Simulation summary

PdAuBi6 (R-3, #148), neutral bismuth-on-gold antisite (BiAu), simulation box of 32 atoms; r2SCAN+SOC; average DOS within approximately ±0.4 eV of the Fermi level: 0.517 states/eV per atom